LiAg$_4$Br$_5$ [I4/m, No. 87] / r²SCAN+D3(BJ)-ATM (remark: doubtful) / reciprocal of the direction-averaged inverse hole effective mass 0.831 mₑ
BaSr2Zn3O6 [C2], at 6 GPa / DFT (PBEsol) / lowest ω$_{opt}$(Γ) (< 0 if imaginary) 49.43 cm-1 / ε$_∞$ (isotropic average) 4.116 / long-wavelength refractive index n$_∞$ averaged over polarisation directions 2.029
Li$_7$TaO$_6$ [R3, No. 146], (0001) plane strained biaxially by +2.4%, remaining dimensions unchanged / DFT (PBEsol) / static dielectric constant 14.6
Cs$_3$SO$_4$Br [P$\bar{4}$3m, No. 215] / vdW-DF2 / ΔE$_f$ -1.85 eV per atom
CsBr [R3m] / SCAN+rVV10 / V/N 46.9 Å³/atom
C2BrNO [P-1], at 3 GPa / r²SCAN+D3(BJ) / V/N 15.4 Å³/atom
Ga$_4$PAsSb$_2$ [R3m, No. 160], at 4.5 GPa / SevenNet-l3i5 (machine-learned potential) / V/N 23.9 Å³/atom
Na$_2$CdF$_6$ [Fm$\bar{3}$m, No. 225] / HSE06 hybrid DFT / V/N 14.2 Å³/atom
NbRh$_2$Al$_3$ [P4/mmm, No. 123] / r2SCAN meta-GGA / ΔE$_f$ -0.89 eV per atom
GaAl$_2$N$_3$ [I$\bar{4}$m2, No. 119], -1% (001) biaxial strain / DFT-LDA / E$_{strained}$ − E$_{unstrained}$ 1.905 meV atom⁻¹ / average in-plane stress (tensile positive) -2.946 GPa
Ba2TlO3Br [P4/nmm] / evGW0@r²SCAN / calculated minimum direct band gap 2.369 eV
2-MnP$_4$, -1% (010) biaxial strain / DFT (PBEsol) / lowest ω$_{opt}$(Γ) (< 0 if imaginary) 160.0 cm-1
LaNiSi$_2$ [R3m, No. 160] / r2SCAN meta-GGA / phonon-limited in-plane resistivity ρ$_{ab}$ at 300 K 32.48 uOhm cm / phonon-limited electrical resistivity ρ$_c$ at 300 K 43.63 uOhm cm / total EPC strength λ 0.416 / mean free path of electrons at 300 K 5.342 nm
FrLiHgS2 [I-4m2] / r²SCAN+D3(BJ) / lowest ω$_{opt}$(Γ) (< 0 if imaginary) 41.97 cm-1 / ε$_∞$ (isotropic average) 5.204 / long-wavelength refractive index n$_∞$ averaged over polarisation directions 2.281
BaAg$_2$SiSTe$_3$ [Cm, No. 8] / r2SCAN meta-GGA / ΔE$_f$ -0.73 eV per atom
Ba$_3$MoO$_6$ [C2/m, No. 12], (010) plane strained biaxially by +2%, remaining dimensions unchanged / r2SCAN meta-GGA (remark: without LO-TO splitting) / highest optical phonon frequency at Γ 735 cm-1